crystal; symmetry; functional; permittivity at 633 nm (ε1); permittivity at 633 nm (ε2)
DyRh3Si2; P6/mmm, No. 191; DFT-r2SCAN; 0.47; 16